Computed values

the Si atom adsorbed on the Si termination of ThSi2-type LaSi2(101) (most stable of the surface-atom displacements tried in the original surface cell) was studied in r2SCAN + transition-state theory with r2SCAN vibrations (remark: this method missed its lab check on pure metals' adatoms; a lower path may exist), where its lg D_defect (D in cm²/s, 300 °C, along [010]) equals -6.4, its log10 of the surface mass-transport diffusivity δD (cm³/s) at 100 °C along [010], stoichiometric crystal equals -20.4, its log10 of the surface mass-transport diffusivity δD (cm³/s) at 300 °C along [010], stoichiometric crystal equals -16.7 and its log10 of the surface mass-transport diffusivity δD (cm³/s) at 400 °C along [010], stoichiometric crystal equals -15.7. Ti on Si's site paired with one Si vacancy in SiTi (space group No. 62) was studied in RPBE + transition-state theory with r2SCAN vibrations (remark: the same calculation in r2SCAN missed its lab check on diffusion in compounds; uses lower magnetic states in which it wasn't relaxed), where its log10 of the defect diffusion coefficient along the b axis in cm²/s at 300 °C equals -14.2. Within PBEsol + transition-state theory with r2SCAN vibrations, interstitial Au in AuAl2 (space group Fm-3m) (remark: the same calculation in r2SCAN missed its lab check on diffusion in compounds) is found to have a lg D of the migrating defect, D in cm² s⁻¹, 300 °C of -13.4. Within r2SCAN + transition-state theory with r2SCAN vibrations, the Si adatom on CsCl-structured RuSi(211) with mixed Ru–Si termination (unreconstructed) (remark: this method missed its lab check on pure metals' adatoms; this ideal face wouldn't be stable in equilibrium) is found to have a lg D_defect (D in cm²/s, 300 °C, ⊥ [01-1]) of -11.9.